DFT results

Calculations on the dissociation of adsorbed AlH(CH3)2 into adsorbed AlH(CH3) and CH3 on the Al/Ni-terminated NiAl(110) surface bearing 7.5 Cl atoms per nm² (slab cell with a surface area of 0.94 nm²) with RPBE//rev-vdW-DF2 (remark: the layer rearranges into a higher form than its reference, and a lower one may exist) yield an intrinsic activation energy of the surface step, from the adsorbed reactant of 0.38 eV.
With rev-vdW-DF2, we obtain for the reaction CoCp(CO)2* → CoCp(CO)* + CO* on Co/Si-terminated CoSi(100) precovered with 5.1 CH3 per nm² (slab cell with a surface area of 1.56 nm²) (remark: this method missed its lab check on clean surfaces' barriers) an intrinsic activation energy of the surface step, from the adsorbed reactant of 1.01 eV, a transition-state energy relative to the gas-phase reactant of -0.75 eV and a transition-state destabilization relative to the clean surface, both energies referenced to the gas (positive = less stable) of 1.23 eV.
Calculations on the surface reaction Rh(hfac)(CO)(ads) → Rh(CO)(ads) + hfac(ads) on Rh(100) (hfac: hexafluoroacetylacetonate) with rev-vdW-DF2 (remark: this method missed its lab check) yield an intrinsic activation energy of the surface step, from the adsorbed reactant of 1.20 eV.
Calculations on loss of one I atom from adsorbed SiF2I to the surface, forming SiF2* and I*, on Si-terminated Mo5Si3(110) with RPBE//rev-vdW-DF2 yield an intrinsic activation energy of the surface step, from the adsorbed reactant of 0.27 eV.
With r2SCAN+rVV10//rev-vdW-DF2, we obtain for the reaction Al(CH3CH(CH2)CH3)2(Me-amd)* → Al(CH3CH(CH2)CH3)(Me-amd)* + CH3CH(CH2)CH3* on Al/Cu-terminated θ-CuAl2(101) (Me-amd: N,N'-dimethylacetamidinate) (remark: the same calculation in rev-vdW-DF2 missed its lab check) an intrinsic activation energy of the surface step, from the adsorbed reactant of 0.28 eV and a transition-state energy relative to the gas-phase reactant of -1.51 eV.
With rev-vdW-DF2, we obtain for MoCl4(ads) → MoCl3(ads) + Cl(ads) on Mo(321) at a CH3 precoverage of 7.2 nm⁻² (slab cell with a surface area of 1.11 nm²) (remark: this method missed its lab check on clean surfaces' barriers; the layer rearranges into a higher form than its reference, and a lower one may exist; an adsorbed state may be short-lived; the saddle has no imaginary mode on a rigid slab; the search may have missed a lower arrangement of the layer) an intrinsic activation energy of the surface step, from the adsorbed reactant of 0.33 eV.
Calculations on the surface reaction C5H4(C2H5)* → cyclo[C(CH2CH2)CHCHCHCH]* + H* on the (100) facet of Ir with RPBE//rev-vdW-DF2 yield an intrinsic activation energy of the surface step, from the adsorbed reactant of 0.78 eV.
Calculations on the reaction HfH(cyclo[CCHCHCHCH])Cp(NH)* → HfH(cyclo[CCHCHCHCH])(Cp)* + NH* on Hf/N-terminated HfN(100) with optB88-vdW//rev-vdW-DF2 (remark: the same calculation in rev-vdW-DF2 missed its lab check) yield an intrinsic activation energy of the surface step, from the adsorbed reactant of 1.61 eV.
With rev-vdW-DF2, we obtain for the reaction AlH3F* → AlH3* + F* on Al-terminated D023-ZrAl3(110) (remark: this method missed its lab check) an intrinsic activation energy of the surface step, from the adsorbed reactant of 0.19 eV.
Calculations on TaBr5* dissociation into TaBr4* and Br* on Si-terminated TaSi2(10-12) with 13.8 preadsorbed H atoms per nm² (slab cell with a surface area of 1.53 nm²) with rev-vdW-DF2 (remark: this method missed its lab check on clean surfaces' barriers; it may split as it lands) yield an intrinsic activation energy of the surface step, from the adsorbed reactant of 0.68 eV.
With r2SCAN+rVV10//rev-vdW-DF2, we obtain for the dmpd (2,4-dimethylpentadienyl) H-loss step Ru(dmpd)2* → Ru(CH3C(CH)CHC(CH2)CH3)(dmpd)* + H* on Ru(0001) precovered with 3.8 NH per nm² (1.59 nm² cell, dmpd: 2,4-dimethylpentadienyl) (remark: the same calculation in rev-vdW-DF2 missed its lab check on clean surfaces' barriers) an intrinsic activation energy of the surface step, from the adsorbed reactant of 0.13 eV and a transition-state destabilization relative to the clean surface, both energies referenced to the gas (positive = less stable) of 0.69 eV.
Calculations on the reaction Cu(CF2C(O)CHC(CF3)O)(hfac)* → Cu(CF2C(O)CHC(CF3)O)* + hfac* on Al/Cu-terminated η2-CuAl(001) (axes b < c < a) (hfac: hexafluoroacetylacetonate) with RPBE//rev-vdW-DF2 (remark: only an estimate, as no saddle converged; further bonds break past the saddle; the top lies below the separated reactants or products) yield an intrinsic activation energy of the surface step, from the adsorbed reactant of -0.03 eV.